We ran r2SCAN ΔSCF on r2SCAN+rVV10 geometries on a C atom (bonded to 3 H and O) of intact adsorbed Hf(MeCp)2Me(OMe) on amorphous Al2O3 bearing 7.2 OH groups per square nanometer (θ = 0.45 nm⁻²) (remark: not checked against measurements; one small patch, and a learned potential made the glass; the surface is metastable, as it has a lower form; a bond of the surface opens) and found that its core-level C 1s binding-energy shift (relative to C bonded to 3 H and O in gaseous Hf(MeCp)2Me(OMe)) is -0.30 eV, its initial-state part of the C 1s shift (relative to C bonded to 3 H and O in gaseous Hf(MeCp)2Me(OMe)) is 0.40 eV and its final-state (screening) part of the C 1s shift (relative to C bonded to 3 H and O in gaseous Hf(MeCp)2Me(OMe)) is -0.70 eV. We ran PBEsol ΔSCF on r2SCAN+rVV10 geometries on a C atom (in C8H20N2Si; bonded to 3 H and C; 4.0 Å above the adsorbate-free surface's top heavy atom; one of 2 alike) of reacted SiH2(NEt2)2 (split into C8H21N2Si (on Mo) and H (on Mo)) on bare Mo(110) (coverage 0.65 per nm²) (remark: not checked against measurements; other products may be lower) and found that its core-level C 1s binding-energy shift (relative to C bonded to 3 H and C in gaseous SiH2(NEt2)2, after adding the adsorbate-free surface's work function) is -0.88 eV. When a C atom (bonded to H and 2 C, and to 2 Ta of the surface; C-C 1.50 Å, C-surface Ta 2.37 to 2.45 Å) of intact adsorbed pyridine on bare (110)-oriented tantalum surface (θ = 0.81 nm⁻²) is calculated with PBEsol ΔSCF on r2SCAN+rVV10 geometries (remark: not checked against measurements), the core-level C 1s binding-energy shift (relative to C bonded to H and 2 C in gaseous pyridine, 1.39 and 1.39 Å from its heavy neighbours, after adding the adsorbate-free surface's work function) is -1.59 eV. We ran PBEsol ΔSCF on r2SCAN+rVV10 geometries on a C atom (bonded to 3 H and C; one of 3 alike) of intact adsorbed GaEt3 on bare (0001)-oriented cobalt surface (θ = 1.19 nm⁻²) (remark: not checked against measurements; at best metastable, as a reacted form is lower) and found that its ΔBE (C 1s, adsorbate-free surface WF added) vs. C bonded to 3 H and C in TEGa gas is -1.08 eV. When a C atom (in CH3; bonded to 3 H, and to Si of the surface) of reacted AlMe3 (split into C2H6AlCl (with Cl from the slab, with no bond to the surface) and CH3 (on Si)) on α-cristobalite SiO2(101) with 4.9 Cl per nm² (coverage 0.61 per nm²) is calculated with r2SCAN ΔSCF on r2SCAN+rVV10 geometries (remark: not checked against measurements; other products may be lower), the chemical shift of the carbon 1s binding energy relative to carbon bound to 3 H and Al in vapour-phase trimethylaluminium is 0.22 eV, the ΔBE_initial(C 1s) vs. C bonded to 3 H and Al in AlMe3(g) is 1.01 eV and the ΔBE_final(C 1s) vs. gas-phase AlMe3, C with 3 H and Al neighbours is -0.79 eV. We ran r2SCAN ΔSCF on r2SCAN+rVV10 geometries on a C atom (bonded to H, 2 C and Co; one of 5 alike) of intact adsorbed CoCp(CO)2 on F-terminated m-HfO2(-111) (18.3 F nm⁻²) (θ = 0.76 nm⁻²) (remark: not checked against measurements; the surface is metastable, as it has a lower form; a bond of the surface opens) and found that its core-level C 1s binding-energy shift (relative to C bonded to H, 2 C and Co in gaseous CoCp(CO)2) is 0.02 eV, its initial-state part of the C 1s shift (relative to C bonded to H, 2 C and Co in gaseous CoCp(CO)2) is 0.92 eV and its final-state (screening) part of the C 1s shift (relative to C bonded to H, 2 C and Co in gaseous CoCp(CO)2) is -0.90 eV. When a C atom (bonded to N and 3 C) of intact adsorbed Ta(NtBu)(NEt2)3 on bare (0001)-oriented ruthenium surface (θ = 0.63 nm⁻²) is calculated with r2SCAN ΔSCF on r2SCAN+rVV10 geometries (remark: not checked against measurements), the core-level C 1s binding-energy shift (relative to C bonded to N and 3 C in gaseous Ta(NtBu)(NEt2)3, after adding the adsorbate-free surface's work function) is 0.28 eV, the initial-state part of the C 1s shift (relative to C bonded to N and 3 C in gaseous Ta(NtBu)(NEt2)3, after adding the adsorbate-free surface's work function) is 2.16 eV and the final-state (screening) part of the C 1s shift (relative to C bonded to N and 3 C in gaseous Ta(NtBu)(NEt2)3, after adding the adsorbate-free surface's work function) is -1.88 eV. We ran r2SCAN ΔSCF on r2SCAN+rVV10 geometries on a C atom (in CH3Ga; bonded to 3 H and Ga) of the adsorbed product of the step O-H* + O-GaMe2* → (O)2GaMe* + CH4 (earlier: GaMe3 binds at O-H and loses Me as CH4) on β-phase Ga2O3 (010) facet with a hydroxyl layer of 5.8 terminally bound and 5.8 bridge-bonded OH per nm² (θ = 0.73 nm⁻²) (remark: not checked against measurements; the product may have lower forms) and found that its shift in carbon 1s binding energy from that of carbon bonded to 3 H and Ga in trimethylgallium vapour is -1.07 eV, its ΔEIS(C 1s) vs. C bonded to 3 H and Ga in gaseous GaMe3 is -0.12 eV and its final-state part of the C 1s binding-energy shift vs. C bonded to 3 H and Ga in gas-phase TMGa is -0.95 eV. When a C atom (bonded to 3 H and N; one of 6 alike) of intact adsorbed As(NMe2)3 on bare (111)-oriented copper surface (θ = 1.14 nm⁻²) is calculated with r2SCAN ΔSCF on r2SCAN+rVV10 geometries (remark: not checked against measurements; the hole is probably overscreened in this small cell), the core-level C 1s binding-energy shift (relative to C bonded to 3 H and N in gaseous As(NMe2)3, after adding the adsorbate-free surface's work function) is -0.29 eV and the final-state (screening) part of the C 1s shift (relative to C bonded to 3 H and N in gaseous As(NMe2)3, after adding the adsorbate-free surface's work function) is -1.96 eV. When a C atom (in C8H20N3W; bonded to N and 3 C; one of 2 alike) of the adsorbed product of the step N-W(NtBu)2(NMe2)* + NH3 → N-W(NtBu)2(NH2)* + HNMe2 (earlier: W(NtBu)2(NMe2)2 binds at N-H and loses NMe2 as HNMe2) on β-Si3N4(0001) termination carrying 6.0 NH2 + 6.0 NH per nm² (θ = 0.67 nm⁻²) is calculated with PBEsol ΔSCF on r2SCAN+rVV10 geometries (remark: not checked against measurements; the product may have lower forms), the core-level C 1s binding-energy shift (relative to C bonded to N and 3 C in gaseous W(NtBu)2(NMe2)2) is -0.87 eV. We ran PBEsol ΔSCF on r2SCAN+rVV10 geometries on a C atom (in C4H10Al; bonded to 3 H and C; one of 2 alike) of the adsorbed product of the step O-H* + AlEt3 → O-AlEt2* + C2H6 on surface-hydroxylated m-ZrO2(001) (7.5 OH_br/nm²) (θ = 0.93 nm⁻²) (remark: not checked against measurements; the product may have lower forms) and found that its C 1s CLS (zero at C attached to 3 H and C in gas-phase AlEt3) is -1.20 eV. When a C atom (bonded to 4 Si at 1.84 to 1.91 Å; 3.2 Å from the defect's centre; 1.9 Å into the 4H-SiC from the interface) at a C vacancy (charge -2; 3.7 Å into the 4H-SiC from the interface) in a stack of SiO2 on 4H-SiC(1-100) is calculated with r2SCAN ΔSCF on HSE06 geometries (remark: atoms' shifts narrowly missed their lab check; one small model of the interface), the change in the same atom's C 1s binding energy on introducing the defect is -1.10 eV. When a C atom (bonded to 3 H and N; one of 8 alike) of intact adsorbed Ti(NMe2)4 on bare C54-phase TiSi2(001) (θ = 0.64 nm⁻²) is calculated with r2SCAN ΔSCF on r2SCAN+rVV10 geometries (remark: not checked against measurements; the thin slab distorts; the surface is metastable, as it has a lower form; partly dissociated, with a bond stretched by over 18%), the core-level C 1s binding-energy shift (relative to C bonded to 3 H and N in gaseous Ti(NMe2)4, a mean over 8 such atoms, after adding the adsorbate-free surface's work function) is -1.57 eV, the initial-state part of the C 1s shift (relative to C bonded to 3 H and N in gaseous Ti(NMe2)4, a mean over 8 such atoms, after adding the adsorbate-free surface's work function) is 0.49 eV and the final-state (screening) part of the C 1s shift (relative to C bonded to 3 H and N in gaseous Ti(NMe2)4, a mean over 8 such atoms, after adding the adsorbate-free surface's work function) is -2.06 eV. When the gallium–carbon complex (Ga_Si–C_Si) in 4H-SiC in No. 186 (4H polytype, charge -1, on the Si site with 4 C at 1.89 to 1.90 Å and the Si site with 4 C at 1.88 to 1.89 Å, atom: C with 4 C at 1.63 to 1.69 Å, part of the defect) is calculated with HSE06 ΔSCF on r2SCAN geometries (remark: such values missed their lab check), the C 1s BE shift referenced to the mean over C sites in the pristine host is 3.00 eV. We ran RPBE ΔSCF on r2SCAN+rVV10 geometries on a C atom (in C2H4; bonded to 2 H and C, and to Pt of the surface; one of 2 alike) of the adsorbed product of the step Et* → CH2=CH2* + H* (earlier: Et is adsorbed alone) on bare (111)-oriented platinum surface (θ = 0.94 nm⁻²) (remark: not checked against measurements; the program warned about the relaxation's electronic state; the product may have lower forms) and found that its C 1s binding energy shift with respect to C bound to 3 H and another C in gaseous C2H6 (adsorbate-free surface's work function added) is -1.80 eV. When C on B's site next to Mg on B's site in BN in F-43m (charge -2, atom: C with 3 N at 1.41 to 1.53 Å and 1 B at 1.59 Å, part of the defect) is calculated with r2SCAN ΔSCF (remark: such values missed their lab check), the C 1s core-level binding energy shift relative to substitutional C on the N site in charge state -1 is 4.54 eV, the C 1s initial-state CLS vs. C_N (q = -1) is 4.83 eV and the C 1s XPS shift due to final-state effects (referenced to carbon substituting for nitrogen in the -1 charge state) is -0.29 eV. When a C atom (in C9H21O3Ti; bonded to 3 H and C; one of 6 alike) of the adsorbed product of the step O-H* + Ti(OiPr)4 → O-Ti(OiPr)3* + iPrOH on amorphous Ta2O5 bearing 4.7 OH groups per square nanometer (θ = 0.79 nm⁻²) is calculated with r2SCAN ΔSCF on r2SCAN+rVV10 geometries (remark: not checked against measurements; one small patch, and a learned potential made the glass; the surface is metastable, as it has a lower form; the product may have lower forms), the core-level C 1s binding-energy shift (relative to C bonded to 3 H and C in gaseous Ti(OiPr)4) is -0.70 eV, the initial-state part of the C 1s shift (relative to C bonded to 3 H and C in gaseous Ti(OiPr)4) is 0.08 eV and the final-state (screening) part of the C 1s shift (relative to C bonded to 3 H and C in gaseous Ti(OiPr)4) is -0.78 eV. We ran HSE06 ΔSCF on r2SCAN geometries on the lanthanum–carbon complex (La_Zr–C_O) in hafnium zirconium oxide HfZrO4 in No. 7 (polar orthorhombic phase, Hf and Zr in alternate (001) planes, charge +1, on the O site with 2 Hf at 2.13 to 2.25 Å and 2 Zr at 2.13 to 2.26 Å, atom: C with 2 O at 1.50 to 1.52 Å, 2 Hf at 2.15 to 2.38 Å, 1 Zr at 2.47 Å and 1 La at 2.76 Å, part of the defect) (remark: such values missed their lab check) and found that its C 1s core-level binding energy shift relative to substitutional C on the O site in charge state -2 is 5.79 eV. We ran PBEsol ΔSCF on r2SCAN+rVV10 geometries on a C atom (in C5H7O2; bonded to O and 2 C; one of 2 alike) of reacted acetylacetone (enol) (split into C5H7O2 (on In) and H (on O)) on uncovered (111) face of In2O3 in its bixbyite form (θ = 0.56 nm⁻²) (remark: not checked against measurements; other products may be lower; less sure, as electrons probably drifted into a level that the hole pulls down) and found that its C 1s BE shift vs. C bound to O and 2 C in Hacac vapor, r(C–O) 1.25 Å, r(C–C) 1.43–1.50 Å is -0.72 eV. We ran PBEsol ΔSCF on r2SCAN+rVV10 geometries on a C atom (bonded to H and 2 C; one of 3 alike) of intact adsorbed pyridine on fluorinated wurtzite ZnO(10-10), with 11.9 F per nm² (coverage 0.75 per nm²) (remark: not checked against measurements; the surface is metastable, as it has a lower form; a bond of the surface opens) and found that its ΔBE(C 1s) relative to C bonded to H and 2 C in gas-phase pyridine, 3-atom average is 0.81 eV. When a C atom (in C6H18HfN3; bonded to 3 H and N; one of 6 alike) of the adsorbed product of the step N-H* + Hf(NMe2)4 → N-Hf(NMe2)3* + HNMe2 on θ-TaN(0001), with a full layer of NH in the places of the next N (θ = 1.12 nm⁻²) is calculated with PBEsol ΔSCF on r2SCAN+rVV10 geometries (remark: not checked against measurements; an idealized termination; the program warned about the relaxation's electronic state; the slab is probably too thin, so it may be 0.4 eV off; the product may have lower forms; the hole is probably overscreened in this small cell), the core-level C 1s binding-energy shift (relative to C bonded to 3 H and N in gaseous Hf(NMe2)4, a mean over 8 such atoms, after adding the adsorbate-free surface's work function) is -2.41 eV. We ran PBEsol ΔSCF on r2SCAN+rVV10 geometries on a C atom (bonded to H, 2 C and N; one of 2 alike) of intact adsorbed SiH3(NiPr2) on bare AlN(10-10) (coverage 1.08 per nm²) (remark: not checked against measurements; at best metastable, as a reacted form is lower) and found that its core-level C 1s binding-energy shift (relative to C bonded to H, N and 2 C in gaseous SiH3(NiPr2)) is -0.03 eV. We ran PBEsol ΔSCF on r2SCAN+rVV10 geometries on a C atom (in CH3; bonded to 3 H, and to Si of the surface) of reacted AlMe3 (split into C2H6AlCl (with Cl from the slab, on Cl) and CH3 (on Si)) on Cl:Si0.5Ge0.5(100)-(2×1) with both atoms of every dimer singly Cl-terminated (θ = 0.82 nm⁻²) (remark: not checked against measurements; one random arrangement of the alloy; other products may be lower) and found that its chemical shift of the carbon 1s binding energy relative to carbon bound to 3 H and Al in vapour-phase trimethylaluminium is -0.38 eV. When a C atom (bonded to H, N and C; one of 2 alike) of intact adsorbed pyridine on bare InP(110) (coverage 0.68 per nm²) is calculated with HSE06 ΔSCF on r2SCAN+rVV10 geometries (remark: not checked against measurements; less sure, as electrons probably drifted into a level that the hole pulls down), the C 1s CLS vs. C bound to H, N and another C in gas-phase C5H5N is -0.20 eV.